Q: What does r²SCAN+rVV10 give for Sb_5 on single-layer MoSe$_{2}$ (lowest heaped or upright form)?
A: The shortest Sb-Sb distance within the cluster is 2.82 Å, the shortest distance to a surface Se atom is 3.43 Å, the net Bader charge on the cluster is 0.16 e, the net Hirshfeld spin moment on the cluster is 0.8 μB and the adhesion energy against the free cluster frozen in this shape (positive if bound) is 0.82 eV.

Q: What does r²SCAN+rVV10 give for Sb_6 supported on β-Si$_{3}$N$_{4}$ (10$\bar{1}$0) with 4.5 NH$_{2}$ per nm² and 4.5 NH per nm² (lowest heaped or upright form)?
A: The shortest Sb-Sb distance within the cluster is 2.85 Å, the shortest distance to a surface H atom is 3.01 Å, the net Bader charge on the cluster is 0.04 e, the net Hirshfeld spin moment on the cluster is 0.0 μB and the adhesion energy against the free cluster frozen in this shape (positive if bound) is 0.96 eV.